First-principles data

Crystal	Symmetry	Case	Theory	Remark	Result
CdHg3Te4	I-42m	+1% biaxial strain in the (100) plane	r2SCAN	-	strain energy 0.736 meV per atom; avg. in-plane stress (+ = tension) 0.346 GPa
CsRb2CdF5	No. 71	(100) biaxial strain, ε = -0.75%	PET-OMat-S+D3(BJ) (machine-learned potential)	-	strain energy 0.524 meV per atom; avg. in-plane stress (+ = tension) -0.533 GPa
TaPt6Pb	Amm2	-0.5% biaxial strain in the (100) plane	PET-MAD-S 1.6 (machine-learned potential)	-	strain energy 0.642 meV per atom; avg. in-plane stress (+ = tension) -1.232 GPa
RhAl2Cu2	P4/m	-1.5% biaxial strain in the (001) plane	PET-MAD-S 1.6 (machine-learned potential)	doubtful: it relaxed to a cell whose proportions differ from the given one's by over 8%	strain energy 1.893 meV per atom; avg. in-plane stress (+ = tension) -1.474 GPa
Cs4ZnCdSb2H2	Pm	-0.5% uniaxial strain along [001]	PBEsol	-	strain energy 0.048 meV per atom; uniaxial tensile stress (negative in compression) -0.060 GPa
Cd2Hg2S3Se	No. 6	(010) biaxial strain, ε = -1.5%	LDA	-	strain energy 2.554 meV per atom; avg. in-plane stress (+ = tension) -1.059 GPa
CaGa4O7	No. 15	+1.6% uniaxial strain parallel to [100]	MACE-MPA-0 (machine-learned potential)	-	strain energy 0.985 meV per atom; uniaxial tensile stress (negative in compression) 1.422 GPa
Pt5PdS12	No. 12	+1.6% uniaxial strain parallel to [100]	r2SCAN+D3(BJ)	-	strain energy 2.342 meV per atom; uniaxial tensile stress (negative in compression) 2.495 GPa
Cs2CuBrCl6	No. 139	+4.5% shear deformation between [001] and [100]	r2SCAN	-	strain energy 0.859 meV per atom; shear stress component 0.199 GPa
NiGe2	No. 64	(010) in-plane biaxial strain of +2%, no out-of-plane cell relaxation	PBEsol	doubtful	strain energy 10.19 meV per atom
2H-YCuO2	-	(0001) biaxial strain, ε = -4.5%	PET-OMat-S (machine-learned potential)	-	strain energy 41.60 meV per atom; avg. in-plane stress (+ = tension) -10.10 GPa
low quartz (SiO2)	-	+3% shear deformation between [0001] and [11-20]	MACE-MPA-0 (machine-learned potential)	-	strain energy 1.966 meV per atom; shear stress component 1.564 GPa
LaPdSi2	Cmcm	+2.25% biaxial strain in the (001) plane, other dimensions held	HSE06	-	strain energy 14.24 meV per atom; avg. in-plane stress (+ = tension) 4.872 GPa
MgGeO3 ilmenite	-	-1.5% uniaxial strain parallel to [1-100]	rigid-ion Morse (force field)	-	strain energy 2.165 meV per atom; uniaxial tensile stress (negative in compression) -4.717 GPa
CdHg4Se3STe	No. 20	(010) biaxial strain, ε = +2%	PBEsol	-	strain energy 2.777 meV per atom; avg. in-plane stress (+ = tension) 0.731 GPa
ZrMo2O8	No. 164	+2% uniaxial strain parallel to [1-100]	rev-vdW-DF2	-	strain energy 1.523 meV per atom; uniaxial tensile stress (negative in compression) 1.469 GPa
CsLaSn2O6	P4/mmm	-1% uniaxial strain along [001]	PBEsol	-	strain energy 1.224 meV per atom; uniaxial tensile stress (negative in compression) -2.655 GPa
TaNbPd4	No. 65	(001) biaxial strain, ε = +2%	MACE-MPA-0 (machine-learned potential)	-	strain energy 16.78 meV per atom; avg. in-plane stress (+ = tension) 7.857 GPa
SnPb7Se4Te4	No. 6	(010) biaxial strain, ε = -2.4%	GFN1-xTB (tight binding)	-	strain energy 14.79 meV per atom; avg. in-plane stress (+ = tension) -3.413 GPa
NiAs-type AlAs	No. 194	+2% uniaxial strain parallel to [0001]	MACE-MPA-0 (machine-learned potential)	-	strain energy 2.548 meV per atom; uniaxial tensile stress (negative in compression) 2.225 GPa
Heusler MnFe2Si	-	(001) biaxial strain, ε = +3%	MACE-MPA-0 (machine-learned potential)	-	strain energy 16.80 meV per atom; avg. in-plane stress (+ = tension) 7.970 GPa
Cu2ZnCdGa2S6	No. 1	(001) biaxial strain, ε = -1.2%	PET-OMAD-S (machine-learned potential)	-	strain energy 2.578 meV per atom; avg. in-plane stress (+ = tension) -1.804 GPa
1T-PtS2	-	(10-10) biaxial strain, ε = +2%	rVV10	-	strain energy 4.758 meV per atom; avg. in-plane stress (+ = tension) 2.193 GPa
1T-PdSe2	-	-1% uniaxial strain parallel to [1-100]	PET-OMat-S (machine-learned potential)	-	strain energy 0.468 meV per atom; uniaxial tensile stress (negative in compression) -0.791 GPa